Computed values

When Ge2SiN4 in P21/m is calculated with HSE06@PBE, the computed energy band gap is 4.25 eV.

When CsLiPb2Cl6 in P4/mmm (at 4.5 GPa) is calculated with HSE06@PBE, the computed energy band gap is 2.64 eV.

We ran HSE06@PBE on Zr3Si3N8 in P-6 and found that its computed energy band gap is 3.29 eV.

We ran optB88-vdW on rock-salt ScN (uniaxially strained by +1% along [001]) and found that its computed energy band gap is 0.00 eV. When unstrained ScN (Fm-3m) is measured, the band gap is 0.9 eV.

When rhombohedral WSTe in R3m is calculated with PBE0@PBE, the computed energy band gap is 1.52 eV.

We ran PBEsol+D3 on trigonal GaTlSeTe in P3m1 and found that its computed energy band gap is 0.00 eV.

We ran GW (G0W0 from PBEsol) on orthorhombic TaScO4 in Cmmm and found that its computed energy band gap is 4.06 eV.

When rhombohedral ordered In0.5Ga0.5P0.5As0.5 in R3m (+0.5% biaxial strain parallel to (0001)) is calculated with r2SCAN+D3(BJ), the computed energy band gap is 0.36 eV.

When orthorhombic ordered PtGe0.5Si0.5 in Pmn2_1 (+1.5% [010] uniaxial strain, lateral dimensions fixed) is calculated with DFT (PBE), the computed energy band gap is 0.00 eV.

When AlB2N3 in P63/mmc (at 6 GPa) is calculated with GLLB-SC, the computed energy band gap is 4.34 eV.

We ran BLYP on PtPdSi in F-43m and found that its computed energy band gap is 0.00 eV.

We ran HSE06@PBE on rhombohedral ordered In1.5Ga0.5S3 in R3 and found that its computed energy band gap is 1.02 eV.